Computed values

Calculations on the (001) surface of AgO4I (I41/a) (8.8 Å film) with SevenNet-0 (machine-learned potential) yield an E_surf of 0.1 J/m2. With r²SCAN, we obtain for a (110) slab of B2 FeCo (16.1 Å thick) (remark: doubtful: it includes the strain energy of another functional's geometry) an E_surf of 2.7 J/m2. With LDA, we obtain for a (11-20) slab of GeSiCSn (No. 156) (5.6 Å thick) (remark: doubtful: it includes the strain energy of another functional's geometry) an E_surf of 1.2 J/m2. Calculations on a (11-20) slab of ordered AlP0.5As0.5 (No. 160) (9.9 Å thick) with PBE+D3 (remark: doubtful: it includes the strain energy of another functional's geometry) yield an E_surf of 1.0 J/m2. Calculations on a (001) slab of Ti3Te4 (No. 12) (12.4 Å thick) with PET-OMat-S (machine-learned potential) yield an E_surf of 0.8 J/m2. Calculations on the (010) surface of WP2 (Cmc21) (22.3 Å film) with PBE (remark: doubtful: it includes the strain energy of another functional's geometry) yield an E_surf of 1.4 J/m2. With r²SCAN, we obtain for a (010) slab of ordered PbS0.25Se0.25Te0.5 (No. 12) (4.4 Å thick) (remark: doubtful: it includes the strain energy of another functional's geometry) an E_surf of 0.2 J/m2. Calculations on the (11-20) surface of BeGeAs2 (R3m) (7.6 Å film) with SevenNet-l3i5 (machine-learned potential) yield an E_surf of 0.6 J/m2. Calculations on a (110) slab of CoRuSi2 (No. 123) (8.1 Å thick) with SevenNet-0 (machine-learned potential) yield an E_surf of 0.8 J/m2. With SevenNet-l3i5 (machine-learned potential), we obtain for a (100) slab of ferroelectric orthorhombic ZrO2 (10.4 Å thick) an E_surf of 1.1 J/m2. When ZrO2 (monoclinic, P21/c) is measured, the mean surface energy is 3.4 J/m² (surface enthalpy, anhydrous surface, averaged over facets, calorimetry on nanoparticles). Calculations on a (100) slab of RuCePO (No. 129) (4.0 Å thick) with PBEsol yield an E_surf of 1.6 J/m2. With r²SCAN, we obtain for the (010) surface of InGa2As3 (Imm2) (12.5 Å film) an E_surf of 0.7 J/m2.